Computed values

r2SCAN on HSE06 geometries run on wurtzite GaN in P63mc, B on Ga's site next to a vacancy of Ga, charge 0, spin 3/2, about C1 symmetry, nucleus: Ga with 4 N at 1.92 to 1.99 Å, 3.62 Å from the atom with the most spin (remark: the isotropic part lacks core polarization; in a test radical the isotropic part was over 25% off the all-electron value) finished: Fermi contact term for ⁶⁹Ga = -34.9 MHz, b(⁶⁹Ga) (axial hf term, A∥ = a + 2b) = 0.27 MHz
DFT-HSE06 run on baddeleyite-type hafnium dioxide, Nb_Hf defect, in the q = +1 charge state finished: 5th shortest Nb–O interatomic distance = 2.07 Å, bond-stretching force constant k between Nb and its 5th closest O atom = 4.0 eV/Å², 6th shortest Nb–O interatomic distance = 2.18 Å, bond-stretching force constant k between Nb and its 6th closest O atom = 0.8 eV/Å², 7th shortest Nb–O interatomic distance = 2.23 Å, bond-stretching force constant k between Nb and its 7th closest O atom = -2.2 eV/Å²
TASK on r2SCAN geometries run on Bi-substituted 4H-SiC (P63mc, 6.25% of C atoms replaced, dopant density 3.0×10²¹ cm⁻³), neutral dopant in a periodic supercell, hexagonal site with 4 Si neighbors, undoped r2SCAN lattice parameters, 3m site symmetry, without SOC (remark: not checked against measurements; another form is close in energy, and other methods may prefer it; the valence band edge is ill-defined) finished: doping-induced shift of the lowest level of the split valence band edge (majority spin) = -0.397 eV, spectral weight, lowest split VBM level (majority spin) = 67 %, majority-spin VB edge shift (doped − undoped), second-lowest split level = 2.337 eV, host VBM character of the second-lowest VBM-derived majority-spin level = 20 %
ωB97M-V//r2SCAN+rVV10 run on Hf(NEtMe)4 adsorbed on dried amorphous SiO2, with strained, exposed Si and 1.4 free OH per nm², intact molecule, surface coverage 0.69 nm^-2 (remark: the same calculation in r2SCAN+rVV10 missed its lab check; one small patch, and a learned potential made the glass; the surface is metastable, as it has a lower form; at best metastable, as a reacted form is lower in r2SCAN+rVV10) finished: binding energy to the surface (negative if bound) = -2.16 eV
optB88-vdW//rev-vdW-DF2 run on reaction Ru(chd)(CO)3* → Ru(cyclo[CH2CHCHCHCHCH])(CO)3* + H* on Ru(0001) precovered with 1.3 chd per nm², 1.59 nm² cell, chd: 1,3-cyclohexadiene (remark: the same calculation in rev-vdW-DF2 missed its lab check on clean surfaces' barriers; the search may have missed a lower arrangement of the layer) finished: forward barrier Ea,fwd, referenced to the adsorbed reactant = 0.55 eV, apparent activation energy relative to the gas-phase reactant = -2.90 eV, ETS(covered) − ETS(clean), both relative to the gas phase = -0.04 eV
r2SCAN+rVV10 run on initially unpassivated NiAl(110) with fluorine adsorbed to an areal density of 1.1 atoms/nm², 0.92 nm² supercell (remark: from a provisional projection) finished: F-Al ICOHP (avg.), added F attached to 1 Al = -6.78 eV, ⟨ICOBI⟩(F–Al), added F, CN_Al = 1 = 0.56
transition-state theory on r2SCAN+rVV10 run on a-SiO₂ with OH:Si = 1:6 (Si₃₆O₇₅H₆ cell), reaction Si-OH + HF → Si-F + H2O of one molecule with one Si-OH bond, for one reaction site picked to give a low-energy transition state, where O joining 1 H and 1 Si at 118° is displaced from Si bonded to 4 O, breaking a 1.62 Å bond (remark: not checked against measurements; the glass is a bond-switching model; the highest of 2 saddles; no tunnelling or back reaction) finished: log₁₀ A (pre-exponential factor A in s⁻¹, with zero-point correction, 900 °C) = 12.7
harmonic transition-state theory on r2SCAN+rVV10//rev-vdW-DF2 run on surface dissociation step CH(ad) → C(ad) + H(ad) on NiSi(111), Ni/Si termination (remark: the same calculation in rev-vdW-DF2 missed its lab check on barriers) finished: log10 of the rate constant of the forward reaction in s⁻¹ at 200 °C = -5.2, log10 of the rate constant of the forward reaction in s⁻¹ at 300 °C = -1.9, log10 of the rate constant of the forward reaction in s⁻¹ at 400 °C = 0.4
CCSD(T)//ωB97X-D3(BJ) run on dissociation of an isolated BOI molecule into BI and O⁻ upon capture of a free electron (remark: not checked against measurements) finished: thermochemical threshold at 0 K = 6.97 eV
ωB97M-V//ωB97X-D3(BJ) run on gaseous Si(vinyl)F2, name: difluoro(vinyl)silicon (remark: not checked against measurements) finished: vertical ionization energy = 8.61 eV, ionization energy (adiabatic) = 7.32 eV, EA_v = 1.13 eV, adiabatic electron affinity (AEA) = 1.89 eV, vertical detachment energy of the anion = 2.49 eV
DFT-r2SCAN run on amorphous In-Ga-Zn oxide (In:Ga:Zn = 2:3:1), Ga atom (bonded to 5 O; 2.56 Å from the defect) at interstitial H (charge -1; as H on metal; nearest metals Zn at 1.6 Å, Ga at 2.6 Å, Ga at 2.7 Å, Ga at 3.1 Å and Ga at 3.1 Å) (remark: not checked against measurements; a learned potential made the glass; usually not the lowest form at this charge; without the cell's charged background, about 0.2 eV higher per unit of positive charge; with the core hole its sign may differ) finished: initial-state ΔBE(Ga 1s) vs. the Ga mean in the defect-free film = -0.05 eV, change in the atom's initial-state Ga 1s binding energy on introducing the defect = -0.16 eV
LAK + Boltzmann transport with a constant relaxation time run on fluorite-type NbH2 in Fm-3m, r2SCAN structure (remark: the same calculation in r2SCAN missed its lab check on Hall coefficients for a constant mean free path) finished: ordinary RH (295 K, B → 0) = -1.73 ×10⁻¹⁰ m³/C
rev-vdW-DF2 run on adlayer of RhCp on Rh(111), supercell area of 1.57 nm² finished: Φ(θ = 3.2 nm⁻²) = 3.75 eV, Δq_Bader per adsorbate (mean, negative for electron gain) at 3.2 nm⁻² = 0.09 e, Φ(θ = 3.8 nm⁻²) = 3.50 eV, Δq_Bader per adsorbate (mean, negative for electron gain) at 3.8 nm⁻² = 0.06 e, Φ(θ = 4.5 nm⁻²) = 3.50 eV, Δq_Bader per adsorbate (mean, negative for electron gain) at 4.5 nm⁻² = 0.04 e
DFT-r2SCAN run on low-density a-InGaZnO₄ model with ρ = 5.24 g·cm⁻³, nearest metal to an H on metal at an O vacancy holding one H (charge +1) (remark: such values missed their lab check, which had only other elements; a learned potential made the glass; some sites include a lasting rearrangement of the glass) finished: mean absolute ¹¹⁵In NQCC (C_Q) for 4 sites occupied by In = 252 MHz, ¹¹⁵In C_Q magnitude (min. of 4 In sites) = 206 MHz, ¹¹⁵In C_Q magnitude (max. of 4 In sites) = 317 MHz, ¹¹⁵In C_Q magnitude std. dev. (1σ, 4 In sites) = 49 MHz
transition-state theory on r2SCAN+rVV10 run on otherwise pristine Si(001)-2×1 surface except for one C atom located just underneath the site, reaction H* + H* → H2(g) (recombinative desorption) at neighbouring atoms of two dimers in one row (Si-H and Si-H), 2.36 nm² supercell (remark: this method missed its lab check on barriers; a bare dimer is flat rather than buckled in some state; a state with two lone dangling bonds may have a lower, spin-polarized form) finished: log10 of the rate constant in s⁻¹ at 400 °C = -5.8, log10 of the rate constant in s⁻¹ at 600 °C = -1.4, log10 of the rate constant in s⁻¹ at 800 °C = 1.5, log10 of the rate constant in s⁻¹ at 1000 °C = 3.4
r2SCAN+rVV10 run on tantalum (110) surface with a quarter of its top-layer atoms replaced by platinum (remark: the added element's arrangement is assumed) finished: WF = 4.6 eV